First-principles data

Task: estimate the r²SCAN+U result for Li3Mg2Mo3O8 (space group I213).
Answer: largest atomic moment 1.63 μB, magnetisation 0.00 T and lead of parallel spins over the best other order -202 meV per magnetic atom

Task: estimate the r²SCAN+rVV10 result for FeSc2TaS6 (space group P-31m).
Answer: largest atomic moment 3.32 μB and magnetisation 0.00 T